Computed values

[r²SCAN+rVV10] methylated amorphous SiO2 with 2.8 Si-CH3/nm² and 1.4 OH/nm² (model of SiOCH), reaction O-[C3H9Si]* + Mn(iPr-amd)2 → O-Mn(iPr-amd)* + [C3H9Si]iPr-amd (Mn(iPr-amd)2 = bis(N,N'-diisopropylacetamidinato)manganese) at a full inhibitor layer of (dimethylamino)trimethylsilane (bound by SiMe3(NMe2) + H* → SiC3H9* + C2H7N; 0.7 per nm²), 1.45 nm² cell (remark: one patch of a glass that a learned potential made; the slab may have a lower form): reacting Si-N distance at the transition state = 2.26 Å, reacting Mn-O distance at the transition state = 3.19 Å, reacting Si-O distance at the transition state = 1.77 Å, reacting Mn-N distance at the transition state (shorter of two) = 2.09 Å, reacting Mn-N distance at the transition state (longer of two) = 2.27 Å
[r²SCAN+rVV10] bare (111) face of copper, reaction [C6H6N]* + SiH2(NEt2)2 → NEt2* + [C6H6N]SiH2(NEt2) (SiH2(NEt2)2 = bis(diethylamino)silane) at a full inhibitor layer of aniline (bound by aniline → C6H6N* + ½ H2; 5.4 per nm²), 1.48 nm² cell (remark: a surface atom is drawn up, over an unknown barrier; an unconfirmed saddle): reacting Si-N distance at the transition state (shorter of two) = 1.80 Å, reacting Si-N distance at the transition state (longer of two) = 2.56 Å, reacting N-Cu distance at the transition state (shorter of two) = 1.92 Å, reacting N-Cu distance at the transition state (longer of two) = 2.15 Å